Measurements on Al0.5In0.5N (alloy, wurtzite, P63mc) find an optical gap of 2.56 eV (film, sputtered on sapphire, degenerate n-type 10^20-10^21 cm-3, Burstein-Moss shifted). TASK gives the (010) surface of InAlN2 [Pna21] (10.0 Å film) a calculated band-gap energy of 2.43 eV.
HSE06 predicts that Ta5Cu [P-1] has a calculated band-gap energy of 0.00 eV.
HSE06+D3 predicts that HfZrTiS3Se3 [R3] has a calculated band-gap energy of 0.94 eV.
HSE06 predicts that Nb₃VAs₄Te₄ [C2] has a calculated band-gap energy of 0.00 eV.
HSE06 gives MgIn6Sn2 [P-3m1] a calculated band-gap energy of 0.00 eV.
r2SCAN+D4 gives a (010) slab of Hg₂Zn₂STe₃ [Cm] (film 4.3 angstroms in thickness) a calculated band-gap energy of 2.39 eV.
HISS gives a (100) slab of Cs₂TcBr₄I₂ [I4/mmm] (film 3.9 angstroms in thickness) a calculated band-gap energy of 0.00 eV.
r2SCAN predicts that Ga4Al2AsSb5 [Cm] has a calculated band-gap energy of 0.00 eV.
PBEsol+SOC predicts that Co2Ni3Al2 [C2/m] has a calculated band-gap energy of 0.00 eV.
When bulk YNbO4 (C2/c) is measured, the optical gap is 4.1 eV (absorbance spectrum). PBEsol gives a (010) slab of YNbO₄ [P2/c] (film 16.2 angstroms in thickness) a calculated band-gap energy of 3.07 eV.
PBEsol predicts that a (101̄0) slab of La₂Cu₆P₃ [P6̄2m] (film 6.2 angstroms in thickness) has a calculated band-gap energy of 0.00 eV.
HISS gives Fe₂Co₃Ge [P3̄m1] a calculated band-gap energy of 0.00 eV.
HSE12s predicts that Sc₄FeCoSi₂Ge₂ [Cm] has a calculated band-gap energy of 0.00 eV.
HSE06 predicts that Cd₄SiGeSe₈ [Amm2] has a calculated band-gap energy of 2.38 eV.
SG4 gives HfZr3S6 [C2/m] a calculated band-gap energy of 0.00 eV.
HSE06 predicts that SrMg₅Se₂S₄ [C2] has a calculated band-gap energy of 3.57 eV.
HSE06 gives Fe4Rh5Zn [P4/mmm] a calculated band-gap energy of 0.00 eV.
r2SCAN gives LiPoO₂Br [P2₁/m] a calculated band-gap energy of 3.67 eV.
PBEsol gives Mg₄TeS₃ [Amm2] a calculated band-gap energy of 1.99 eV.
MS-PBEl gives the (110) surface of Cu4Zn4Al [I4/mmm] (11.0 Å film) a calculated band-gap energy of 0.00 eV.
When bulk PbSnS2 (Pnma) is measured, the optical gap is 1.05 eV. HSE06 gives a (101̄0) slab of PbSnS₂ [P3̄m1] (film 4.7 angstroms in thickness) a calculated band-gap energy of 1.26 eV.
PBEsol+D3 gives AlBr₃ [C2/m] a calculated band-gap energy of 3.77 eV.
HSE12s predicts that a (101̄0) slab of LaVN₂ [P3₁21] (film 16.0 angstroms in thickness) has a calculated band-gap energy of 0.00 eV.
HSE06 predicts that a (010) slab of Ba₂Ir₂BGe₂ [C2/m] (film 10.7 angstroms in thickness) has a calculated band-gap energy of 0.00 eV.
WC gives a (112̄0) slab of Cd₃STe₂ [P3m1] (film 8.9 angstroms in thickness) a calculated band-gap energy of 1.52 eV.
r2SCAN+SOC gives a (110) slab of Ti₂TaGe [P4/mmm] (film 4.7 angstroms in thickness) a calculated band-gap energy of 0.00 eV.
HSE06 predicts that a (001) slab of Fe₃Si₄ [C2/m] (film 4.4 angstroms in thickness) has a calculated band-gap energy of 0.00 eV.
HSE06 predicts that a (010) slab of Sr₂PbSnO₆ [P2₁/c] (film 11.8 angstroms in thickness) has a calculated band-gap energy of 2.12 eV.
r2SCAN predicts that RuCo3Ni3 [R3m] has a calculated band-gap energy of 0.00 eV.
HISS predicts that BaCu₂Si [C2/m] has a calculated band-gap energy of 0.00 eV.
r2SCAN+SOC gives Ti₂RhSi₂ [P4/mbm] a calculated band-gap energy of 0.00 eV.
HSE06 predicts that a (101) slab of V₅Cr₄Zn [P4/mmm] (film 5.7 angstroms in thickness) has a calculated band-gap energy of 0.00 eV.